Calculated properties

According to r²SCAN, MgRh2Sn (P4/mmm) has a field gradient Vzz (Sn) of 4.64 ×10²¹ V/m² and a field gradient's asymmetry (Sn) of 0.00.

At the r²SCAN level, tetragonal Mn2Fe5SiB2 (P4/mbm, tetragonal) shows a field gradient Vzz (Mn) of 3.05 ×10²¹ V/m², a field gradient's asymmetry (Mn) of 0.38, a quadrupole coupling size (Mn) of 24.3 MHz, a highest NQR line (Mn) of 7.11 MHz, a field gradient Vzz (Si) of 1.30 ×10²¹ V/m² and a field gradient's asymmetry (Si) of 0.00.

At the r²SCAN level, tetragonal Ag4SnSb (P4mm, tetragonal) shows a field gradient Vzz (Sn) of -7.75 ×10²¹ V/m², a field gradient's asymmetry (Sn) of 0.01, a field gradient Vzz (Sb) of -3.96 ×10²¹ V/m², a field gradient's asymmetry (Sb) of 0.01, a quadrupole coupling size (Sb) of 51.9 MHz and a highest NQR line (Sb) of 15.6 MHz.

According to r2SCAN+U+rVV10, monoclinic CsNaMn2Br6 (C2/c, monoclinic) has a field gradient Vzz (Cs) of 3.79 ×10²¹ V/m², a field gradient's asymmetry (Cs) of 0.63, a quadrupole coupling size (Cs) of 0.314 MHz, a highest NQR line (Cs) of 0.065 MHz, a field gradient Vzz (Na) of 0.23 ×10²¹ V/m² and a field gradient's asymmetry (Na) of 0.84.